- InGaSSe (space group R3m, #160), nanosheet, 1-layer: PBE+D3(BJ) (remark: doubtful) ionization potential (IP) 6.38 eV